Computed values

TaSnSSe$_3$ (P3m1, #156) by rev-vdW-DF2 => density of states N(E) averaged over approximately E$_F$ ± 0.2 eV 0.381 states/eV per atom
Zr$_4$N$_5$ (C2/m, #12) by HSE06 hybrid DFT => density of states N(E) averaged over approximately E$_F$ ± 0.2 eV 0.173 states/eV per atom
NbNi3 (Pmmn), -1% uniaxial strain along [100] by SG4 => density of states N(E) averaged over approximately E$_F$ ± 0.2 eV 0.646 states/eV per atom, E$_{strain}$ 1.314 meV/atom, uniaxial stress σ (positive in tension) -3.158 GPa
NbRuNiSi3 (R3m) by DFT-LDA => density of states N(E) averaged over approximately E$_F$ ± 0.2 eV 0.444 states/eV per atom